Compound & Symmetry & System & Functional & Energy relative to the unstrained cell [meV/atom] & Mean in-plane stress, positive in tension [GPa] \\
\hline
AlBN2 & Cm, monoclinic & under biaxial strain of -1.6% in the (100) plane & DFT (PBEsol) & 7.943 & -8.657 \\
Ge3Si3N8 & Cc & +1.5% biaxial strain in the (001) plane & DFT (PBE) & 6.396 & 5.762 \\